Simulation summary

r²SCAN+rVV10 predicts that tetragonal HfMnCu2S4 (space group I-42m) (+2% (010) biaxial strain, out-of-plane dimension fixed) has a net magnetic moment μ of 0.00 μB per atom.